DFT results

With r2SCAN, we obtain for intermetallic Zr2Co3Pt (R-3m) a magnitude of the Co quadrupole coupling constant of 34.7 MHz and a highest zero-field quadrupole resonance frequency of the Co nuclei of 7.12 MHz. With r2SCAN, we obtain for BaTc2O8 (C2/m) a magnitude of the Tc quadrupole coupling constant of 13.2 MHz and a highest zero-field quadrupole resonance frequency of the Tc nuclei of 2.14 MHz. With r2SCAN, we obtain for europium manganese arsenide (EuMn2As2) (P-3m1) a magnitude of the Mn quadrupole coupling constant of 11.6 MHz, a highest zero-field quadrupole resonance frequency of the Mn nuclei of 3.48 MHz, a principal component of the electric field gradient at the arsenic site of -1.27 ×10²¹ V/m², an electric field gradient asymmetry η at the arsenic nucleus of 0.00, a magnitude of the As quadrupole coupling constant of 9.54 MHz and a highest zero-field quadrupole resonance frequency of the As nuclei of 4.77 MHz. With r²SCAN+rVV10, we obtain for AsSe6IF6 (P2/c) a magnitude of the I quadrupole coupling constant of 2367 MHz and a highest zero-field quadrupole resonance frequency of the I nuclei of 710 MHz. Calculations on LiSrScF6 (P-31c) with r2SCAN yield a magnitude of the Sr quadrupole coupling constant of 21.1 MHz, a highest zero-field quadrupole resonance frequency of the Sr nuclei of 3.52 MHz, a principal component of the electric field gradient at the scandium site of 0.87 ×10²¹ V/m², an electric field gradient asymmetry η at the scandium nucleus of 0.00, a magnitude of the Sc quadrupole coupling constant of 4.63 MHz and a highest zero-field quadrupole resonance frequency of the Sc nuclei of 0.991 MHz. With r²SCAN+rVV10, we obtain for potassium scandium neptunium sulfide (K2Sc2NpS6) (C2/m) a magnitude of the Sc quadrupole coupling constant of 2.37 MHz and a highest zero-field quadrupole resonance frequency of the Sc nuclei of 0.501 MHz. Calculations on C17H14FIO2S (P-1) with r²SCAN+rVV10 yield a magnitude of the I quadrupole coupling constant of 1805 MHz, a highest zero-field quadrupole resonance frequency of the I nuclei of 541 MHz, a principal component of the electric field gradient at the fluorine site of 27.1 ×10²¹ V/m² and an electric field gradient asymmetry η at the fluorine nucleus of 0.18. With r2SCAN, we obtain for intermetallic Pd3CuZn2 (P4/mmm) a magnitude of the Zn quadrupole coupling constant of 2.58 MHz and a highest zero-field quadrupole resonance frequency of the Zn nuclei of 0.774 MHz.